MACE-MPA-0 (machine-learned potential) run on Mg2YIn5O2 in I4/mmm (remark: doubtful: the cell and its end members may not have kept one structure) finished: mixing enthalpy with respect to Pm-3m MgY3O and Pm-3m MgIn3O = -103.4 meV per atom